First-principles data

## ε-W2C(11-21)
the study of adsorption in HSE06 (starting from r²SCAN's structures) results
adsorption energy E_ads of H at the HSE06 level: -1.11 eV

## Hf3Nb6C8(11-22) (P-31m)
the study of adsorption in HSE06 (starting from r²SCAN's structures) results
adsorption energy E_ads of H at the HSE06 level: -0.65 eV
adsorption energy E_ads of N at the HSE06 level: -1.66 eV
E_ads(H) − E_ads(N) (HSE06): 1.01 eV